DFT results

Ra2YSbO6 in Immm (lattice parameters set to Ra2YBiO6 values) was studied in r2SCAN (remark: without LO-TO splitting), where its maximum zone-center phonon frequency (no LO-TO splitting) equals 662 1/cm. KNaTa2O6 in Fm-3m was studied in MACE-MPA-0+D3(BJ) (machine-learned potential), where its lowest q = 0 optical phonon frequency ν$_{opt}$ (minus sign if imaginary) equals -40.20 1/cm.